Calculated properties

## bare Si(100), with buckled dimers (p(2×2)), Ti atom (bonded to 4 O, and to 2 Si of the surface) of intact adsorbed Ti(OMe)4, coverage 0.85 per nm²
r2SCAN ΔSCF on r2SCAN+rVV10 geometries results
remark: not checked against measurements; less sure for a transition metal in a compound
initial-state part of the Ti 2p3/2 shift (relative to Ti bonded to 4 O in gaseous Ti(OMe)4): 2.42 eV